DFT results

Q: What does r2SCAN give for tetragonal Hf2CoPdCu2Al2 in P-4m2?
A: The volume is 14.9 A^3/atom.

Task: estimate the r2SCAN result for orthorhombic Mn2Zn6Al in Fmmm.
Answer: volume 14.0 A^3/atom